formula	symmetry	case	experimental value	method	remark	result
cobalt aluminide	Pm$\bar{3}$m, cubic	at a constant hydrostatic pressure of 8 GPa	CoAl (CsCl type, Pm-3m) at ambient pressure: a = 2.862 Å	PBEsol	-	a-axis length 2.788 angstrom
perovskite-type BaTiO$_{3}$ with 1 W on the Ti sublattice and 1 vacancy on the Ba sublattice per 8 formula units	-	lowest-energy configuration found, zero stress, space group R3m, pseudocubic axes with a ≤ b ≤ c	-	PBEsol	not checked against measurements	cell length a 3.979 angstrom; unit cell parameter b 3.979 angstrom; unit-cell dimension c 3.979 angstrom; cell volume divided by the number of formula units 62.98 Å^3; mean metal–anion–metal bridging angle between octahedra 173.1 deg; maximum lattice angle deviation from 90° 0.1 deg
(Be, Ge) co-doped layered hexagonal AlN with 4.17% Be and 4.17% Ge on the cation sites, layers held flat	-	stress-free, Al$_{44}$Be$_{2}$Ge$_{2}$N$_{48}$ SQS supercell, one configuration	-	PBEsol	not checked against measurements	a-axis lattice parameter 3.283 angstrom; cell length c 4.175 angstrom
wurtzite ZnO containing 25 at.% calcium relative to total cations	-	(0001) thin film under +2% biaxial strain, one quasirandom Zn$_{36}$Ca$_{12}$O$_{48}$ supercell	-	r2SCAN+rVV10	not checked against measurements	a-axis lattice parameter 3.438 angstrom; cell length c 5.049 angstrom
(Zn, Zr) co-doped layered hexagonal AlN with 16.7% Zn and 16.7% Zr on the cation sites, layers held flat	-	lattice-matched in plane to wurtzite (0001), biaxially strained by -1%, one SQS supercell (Al$_{32}$Zn$_{8}$Zr$_{8}$N$_{48}$)	-	LDA	not checked against measurements	a-axis lattice parameter 3.168 angstrom; cell length c 4.641 angstrom
rock salt AlN with Mg on 6.25% of the cation sites and compensating vacancies on 2.08% of the N sites	-	stress-free, one quasi-random Al45Mg3N47 cell	-	LDA	not checked against measurements	a-axis lattice parameter 4.033 angstrom
perovskite (BaTiO$_{3}$)_8 containing 1 Ti-site Nb and 1 O-site N	-	most favorable arrangement found, cell and ions relaxed, space group Cm (No. 8), referred to pseudo-cubic axes a ≤ b ≤ c	-	PBEsol	not checked against measurements	cell length a 3.988 angstrom; unit cell parameter b 3.988 angstrom; unit-cell dimension c 4.052 angstrom; cell volume divided by the number of formula units 64.44 Å^3; mean metal–anion–metal bridging angle between octahedra 172.1 deg; maximum lattice angle deviation from 90° 0.1 deg
(Zn, Sn) co-doped layered hexagonal GaN with 4.17% Zn and 4.17% Sn on the cation sites, layers held flat	-	stress-free, Ga$_{44}$Zn$_{2}$Sn$_{2}$N$_{48}$ SQS supercell, one configuration	-	r²SCAN	not checked against measurements	a-axis lattice parameter 3.317 angstrom; cell length c 4.777 angstrom